First-principles data

r2SCAN+rVV10 run on SiCl4 on the α-cristobalite SiO2(101) facet with 4.9 Si–H bonds per nm², coverage 0.61 per nm², intact finished: deformation energy of the surface = 0.00 eV, deformation energy of the adsorbate = 0.00 eV, interaction energy of the deformed adsorbate and surface = -0.32 eV, nonlocal dispersion term of the adsorption energy = -0.23 eV, zero-point energy change on adsorption = 0.01 eV, highest harmonic wavenumber of the adsorbate = 611 cm-1